Calculated properties

aqueous [Al(C2H7O7P2)(H2O)4]²⁺, octahedral, singlet, ligand bound by 2 phosphoryl O, protonated at alcohol O and phosphoryl O ×3; ligand, in any protonation state: 1-hydroxyethane-1,1-diphosphonate / ωB97M-V/SMD//B3LYP-D4 with no outer waters / lowest Wiberg bond order from Al to the ligand's phosphoryl O 0.42 / highest Wiberg bond order from Al to the ligand's phosphoryl O 0.46 / WBI for the Al–O_water bond 0.36